Compound  Symmetry  Theory  Result
Mn5PdS8  F-43m  DFT-r2SCAN  ε″ (interband, 0.5 eV) 30; ε″ (interband, 0.75 eV) 9.4; ε″ (interband, 1 eV) 14; ε″ (interband, 1.25 eV) 16; ε″ (interband, 1.5 eV) 13; ε″ (interband, 2 eV) 8.8
Hf2IrPd  Cmcm  DFT-r2SCAN  ε″ (interband, 3 eV) 11; ε″ (interband, 5 eV) 11
Hf4AlAs  I422  DFT-r2SCAN  ε″ (interband, 3 eV) 15; ε″ (interband, 5 eV) 8.9
Ac2PtZn3  Pmm2  DFT-r2SCAN  ε″ (interband, 3 eV) 6.9; ε″ (interband, 5 eV) 4.5
Hf2TaNi9  P4/mmm  DFT-r2SCAN  ε″ (interband, 0.5 eV) 17; ε″ (interband, 0.75 eV) 13; ε″ (interband, 1 eV) 13; ε″ (interband, 1.25 eV) 18; ε″ (interband, 1.5 eV) 38; ε″ (interband, 2 eV) 42
SrIn2Bi2  Cmcm  r2SCAN+rVV10  ε″ (interband, 0.5 eV) 75; ε″ (interband, 0.75 eV) 52; ε″ (interband, 1 eV) 41; ε″ (interband, 1.25 eV) 23; ε″ (interband, 1.5 eV) 20; ε″ (interband, 2 eV) 25
NpOs2Si2  I4/mmm  DFT-r2SCAN  ε″ (interband, 0.5 eV) 39; ε″ (interband, 0.75 eV) 36; ε″ (interband, 1 eV) 30; ε″ (interband, 1.25 eV) 21; ε″ (interband, 1.5 eV) 20; ε″ (interband, 2 eV) 14
CrNiRuRh  Pmmm  DFT-r2SCAN  ε″ (interband, 0.5 eV) 84; ε″ (interband, 0.75 eV) 58; ε″ (interband, 1 eV) 53; ε″ (interband, 1.25 eV) 48; ε″ (interband, 1.5 eV) 46; ε″ (interband, 2 eV) 47
La5Ag  P4/mmm  DFT-r2SCAN  ε″ (interband, 0.5 eV) 61; ε″ (interband, 0.75 eV) 55; ε″ (interband, 1 eV) 43; ε″ (interband, 1.25 eV) 39; ε″ (interband, 1.5 eV) 30; ε″ (interband, 2 eV) 20
Fe15Ni  Pm-3m  DFT-r2SCAN  ε″ (interband, 0.5 eV) 21; ε″ (interband, 0.75 eV) 24; ε″ (interband, 1 eV) 21; ε″ (interband, 1.25 eV) 22; ε″ (interband, 1.5 eV) 22; ε″ (interband, 2 eV) 18
Sr3Ni2Ge3  Cmcm  DFT-r2SCAN  ε″ (interband, 3 eV) 8.1; ε″ (interband, 5 eV) 6.6
Ti2Rh5Au  Pbam  DFT-r2SCAN  ε″ (interband, 0.5 eV) 53; ε″ (interband, 0.75 eV) 46; ε″ (interband, 1 eV) 38; ε″ (interband, 1.25 eV) 36; ε″ (interband, 1.5 eV) 41; ε″ (interband, 2 eV) 41
Ca4Au3Ge  Pmm2  DFT-r2SCAN  ε″ (interband, 0.5 eV) 48; ε″ (interband, 0.75 eV) 38; ε″ (interband, 1 eV) 30; ε″ (interband, 1.25 eV) 20; ε″ (interband, 1.5 eV) 13; ε″ (interband, 2 eV) 11
YMgPd2  P4/mmm  DFT-r2SCAN  ε″ (interband, 0.5 eV) 53; ε″ (interband, 0.75 eV) 44; ε″ (interband, 1 eV) 22; ε″ (interband, 1.25 eV) 16; ε″ (interband, 1.5 eV) 12; ε″ (interband, 2 eV) 8.8
SrPd2P4  Fddd  DFT-r2SCAN  ε″ (interband, 3 eV) 9.5; ε″ (interband, 5 eV) 7.6
RhPt6Zn  P4/mmm  DFT-r2SCAN  ε″ (interband, 0.5 eV) 110; ε″ (interband, 0.75 eV) 73; ε″ (interband, 1 eV) 58; ε″ (interband, 1.25 eV) 47; ε″ (interband, 1.5 eV) 41; ε″ (interband, 2 eV) 24